Formula; Symmetry; Theory; Result
ScInGaN3; P21/m; GGA-PBE; mean distance from Ga to its 6 nearest neighbours 2.205 Å
Ga2InN3; P21/m; GGA-PBEsol; mean distance from Ga to its 6 nearest neighbours 2.224 Å
MnFeAlGaF10; Cm; GGA-PBE; "mean distance from Ga to its 6 nearest neighbours 1.900 Å; mean distance from Al to its 6 nearest neighbours 1.834 Å"